Simulation summary

| Crystal | Case | Theory | Remark | Harmonic free energy of adsorption at 10 Pa and 200 °C [eV] | Harmonic free energy of adsorption at 10 Pa and 300 °C [eV] | Harmonic free energy of adsorption at 10 Pa and 400 °C [eV] |
|---|---|---|---|---|---|---|
| CpH adsorbed on Al-terminated RuAl(100) | - | RPBE//rev-vdW-DF2 | the same calculation in rev-vdW-DF2 missed its lab check on binding energies | 0.74 | 1.02 | 1.30 |
| NH3/Cu(111) | - | rev-vdW-DF2 | this method missed its lab check on binding energies | 0.41 | 0.62 | 0.83 |
| CH3CCH on the Ru/Si-terminated CsCl-type RuSi(110) surface | - | rev-vdW-DF2 | this method missed its lab check on binding energies | -0.45 | -0.18 | 0.09 |
| AlCl/Mo(321) | - | optB88-vdW//rev-vdW-DF2 | the same calculation in rev-vdW-DF2 missed its lab check on binding energies | -2.26 | -2.02 | -1.78 |
| CH3F/W(110) | - | optB88-vdW//rev-vdW-DF2 | the same calculation in rev-vdW-DF2 missed its lab check on binding energies | 0.68 | 0.89 | 1.09 |
| TiCl3 adsorbed on the N/Ti termination of TiN(100) | - | optB88-vdW//rev-vdW-DF2 | the same calculation in rev-vdW-DF2 missed its lab check on binding energies | -1.99 | -1.71 | -1.43 |
| AlH2Cp adsorbed on Al/Co-terminated CoAl(110) | - | optB88-vdW//rev-vdW-DF2 | the same calculation in rev-vdW-DF2 missed its lab check on binding energies | -2.11 | -1.80 | -1.50 |
| adsorbed TaF5 on Al-terminated Al3Ta(110) | - | rev-vdW-DF2 | this method missed its lab check on binding energies | -0.78 | -0.50 | -0.21 |
| RhCl(PF3)2/RhSi(011) (MnP-type, Si-terminated, axes b < a < c) | - | rev-vdW-DF2 | this method missed its lab check on binding energies | -2.41 | -2.13 | -1.85 |
| iPr-dad adsorbed on Ni(111) | iPr-dad: 1,4-diisopropyl-1,4-diazabutadiene | optB88-vdW//rev-vdW-DF2 | the same calculation in rev-vdW-DF2 missed its lab check on binding energies | -1.10 | -0.78 | -0.46 |
| C2H2/Rh(111) | - | RPBE//rev-vdW-DF2 | the same calculation in rev-vdW-DF2 missed its lab check on binding energies | -0.86 | -0.61 | -0.35 |
| surface-bound SiBrCl3 on (210)-oriented HfSi (silicon termination, axial lengths b < c < a) | - | rev-vdW-DF2 | this method missed its lab check on binding energies | 0.51 | 0.76 | 1.01 |